{"formula": "a-InGaZnO4 obtained at a quenching rate of 270 K ps⁻¹", "case": "O atom (neighbours Ga at 1.85 Å (which has 5 O), Zn at 1.99 Å (3 O), In at 2.10 Å (6 O); 2.76 Å from the defect) at an O vacancy holding one H (charge +1; as H on metal; the missing O was bonded to 2 In and 2 Zn; nearest metals Zn at 1.8 Å, Zn at 1.8 Å, In at 2.6 Å, In at 2.7 Å and Ga at 2.8 Å)", "xc": "LAK on r²SCAN geometries", "remark": "such values missed their lab check; a learned potential made the glass", "oxygen-17 quadrupolar coupling C_Q [MHz]": 2.50, "EFG asymmetry parameter η": 0.85}